First-principles data

Calculations on the gas-phase silylation Rh(CH2CHCH2)3 + Si2H6 → Rh(CH2CHCH2)2(SiH3) + SiH3CH2CHCH2 with transition-state theory with Eckart tunneling on ωB97M-V//ωB97X-D3(BJ) (remark: not checked against measurements) yield a log10 of the per-collision reaction probability at 100 °C in the high-pressure limit of -11.6, a log10 of the per-collision reaction probability at 200 °C in the high-pressure limit of -10.4, a log10 of the per-collision reaction probability at 300 °C in the high-pressure limit of -9.7 and a log10 of the per-collision reaction probability at 400 °C in the high-pressure limit of -9.1.

Calculations on the reaction [CH3O]* + Hf(NMe2)4 → NMe2* + [CH3O]Hf(NMe2)3 (Hf(NMe2)4 = tetrakis(dimethylamido)hafnium) at a full inhibitor layer of trimethoxy(propyl)silane (bound by Si(nPr)(OMe)3 → SiC5H13O2* + CH3O*; 1.7 per nm²) on clean TiN(100) surface (at a gas pressure of 10 Pa, in a 1.78 nm² simulation cell) with transition-state theory on r2SCAN+rVV10 (remark: not checked against measurements; an unconfirmed saddle; with estimated vibrations) yield a log10 of the fraction of impinging molecules that react at 250 °C of -14.4.

Calculations on the reaction MeSH → SMe* + H* (by S-H scission; MeSH = methanethiol) on W(110) (clean surface) (at a gas pressure of 10 Pa, in a 1.13 nm² simulation cell) with transition-state theory on optB88-vdW//r2SCAN+rVV10 (remark: r2SCAN+rVV10 missed its lab check on sticking probabilities; an upper limit; no saddle was found) yield a log10 of the fraction of impinging molecules that react at 250 °C of 0.0.

Calculations on the gas-phase abstraction TiCpCl3 + H → TiCpCl2 + HCl with transition-state theory with Eckart tunneling on ωB97M-V//ωB97X-D3(BJ) (remark: not checked against measurements) yield a log10 of the per-collision reaction probability at 100 °C in the high-pressure limit of -6.0, a log10 of the per-collision reaction probability at 200 °C in the high-pressure limit of -5.3, a log10 of the per-collision reaction probability at 300 °C in the high-pressure limit of -4.8 and a log10 of the per-collision reaction probability at 400 °C in the high-pressure limit of -4.5.

With transition-state theory on HSE06-D3(BJ)//r2SCAN+rVV10, we obtain for the reaction OH* + nPrCOOH → C4H7O2* + H2O (nPrCOOH = butanoic acid) on amorphous HfO2 with 6.7 OH per nm² (1.19 nm² cell, gas at 10 Pa) (remark: r2SCAN+rVV10 missed its lab check on sticking probabilities; an upper limit; no saddle was found; one patch of a glass that a learned potential made; with estimated vibrations) a log10 of the fraction of impinging molecules that react at 250 °C of 0.0.

Calculations on the reaction Mo(C6H6)2 → Mo(C6H6)* + C6H6 on a-WO$_3$ with 4.1 OH/nm² (W native oxide model) (at a gas pressure of 10 Pa, in a 1.46 nm² simulation cell) with transition-state theory on optB88-vdW//r2SCAN+rVV10 (remark: r2SCAN+rVV10 missed its lab check on sticking probabilities; a lower path may exist; a structure isn't fully relaxed; an upper limit; from a constrained structure, not a true saddle; may be too low, as electrons probably enter the slab's coarsely sampled conduction band; one patch of a glass that a learned potential made; with estimated vibrations) yield a log10 of the fraction of impinging molecules that react at 250 °C of -0.3.

Calculations on the gas-phase oxidative addition of SiH$_2$Cl$_2$ to Rh(acac) to give Rh(SiH$_2$Cl)(acac)Cl (acac: acetylacetonate) with transition-state theory with Eckart tunneling on ωB97M-V//ωB97X-D3(BJ) (remark: this method missed its lab check on rates; in ωB97M-V at 300 °C it's limited by collisions, so only an upper bound; a ground state's spin is unsure; needs a change of spin, so may be far slower; overstated, as the saddle lies below the reactants; may be far slower at low pressure) yield a log10 P$_{rxn}$ (per collision, singlet channel, T = 100 °C, high-pressure limit) of 0.0, a log10 P$_{rxn}$ (per collision, singlet channel, T = 200 °C, high-pressure limit) of 0.0, a log10 P$_{rxn}$ (per collision, singlet channel, T = 300 °C, high-pressure limit) of 0.0 and a log10 P$_{rxn}$ (per collision, singlet channel, T = 400 °C, high-pressure limit) of 0.0.

With transition-state theory on r2SCAN+rVV10, we obtain for the reaction [C4H10O3P]* + Mo(PhEt)2 → [C4H10O3P]Mo(PhEt)* + PhEt (Mo(PhEt)2 = bis(ethylbenzene)molybdenum) at a full inhibitor layer of butylphosphonic acid (bound by BuPO3H2 + OH* → PC4H10O3* + H2O; 5.4 per nm²) on amorphous Al2O3 with 7.2 OH per nm² (1.11 nm² cell, gas at 10 Pa) (remark: not checked against measurements; from a constrained structure, not a true saddle; one patch of a glass that a learned potential made; the constraint may raise the top; the reference layer relaxed to a lower form; the slab has a lower form; with estimated vibrations) a log10 of the fraction of impinging molecules that react at 250 °C of -37.3.

Calculations on the gas-phase ligand exchange AlH(CH3)2 + SiH3N(CH3)2 → AlH(N(CH3)2)(CH3) + SiH3CH3 with transition-state theory with Eckart tunneling on ωB97M-V//ωB97X-D3(BJ) (remark: not checked against measurements; overstated, as the saddle lies below the reactants) yield a log10 of the per-collision reaction probability at 100 °C in the high-pressure limit of -8.9, a log10 of the per-collision reaction probability at 200 °C in the high-pressure limit of -8.6, a log10 of the per-collision reaction probability at 300 °C in the high-pressure limit of -8.3 and a log10 of the per-collision reaction probability at 400 °C in the high-pressure limit of -8.1.

Calculations on Al(C$_2$H$_5$)$_3$ + SiH$_4$ → Al(C$_2$H$_5$)$_2$(SiH$_3$) + C$_2$H$_6$ (silylation, gas phase) with transition-state theory with Eckart tunneling on ωB97M-V//ωB97X-D3(BJ) (remark: not checked against measurements) yield a log10 of the per-collision reaction probability at 100 °C in the high-pressure limit of -20.7, a log10 of the per-collision reaction probability at 200 °C in the high-pressure limit of -17.2, a log10 of the per-collision reaction probability at 300 °C in the high-pressure limit of -14.9 and a log10 of the per-collision reaction probability at 400 °C in the high-pressure limit of -13.2.

Calculations on the reaction [C4H9O3P]H* + Hf(OtBu)4 → [C4H9O3P]Hf(OtBu)3* + tBuOH (Hf(OtBu)4 = tetrakis(tert-butoxo)hafnium) at a full inhibitor layer of butylphosphonic acid (bound by BuPO3H2 + OH* → PC4H10O3* + H2O; 3.4 per nm²), less one molecule per cell, on amorphous SiO$_2$ with 4.1 OH/nm² (at a gas pressure of 10 Pa, in a 1.45 nm² simulation cell) with transition-state theory on optB88-vdW//r2SCAN+rVV10 (remark: not checked against measurements; an upper limit; one patch of a glass that a learned potential made; the slab has a lower form; with estimated vibrations) yield a log10 of the fraction of impinging molecules that react at 250 °C of 0.0.

Calculations on the reaction [C4H9S]* + MoO2Cl2 → Cl* + [C4H9S]MoO2Cl at a full inhibitor layer of butanethiol (bound by BuSH + OH* → C4H9S* + H2O; 2.7 per nm²), less one molecule per cell, on amorphous TiO2 with 4.1 OH per nm² (1.46 nm² cell, gas at 10 Pa) with transition-state theory on r2SCAN+rVV10 (remark: not checked against measurements; no saddle was found; one patch of a glass that a learned potential made; the products lie above the transition state; with estimated vibrations) yield a log10 of the fraction of impinging molecules that react at 400 °C of 0.0.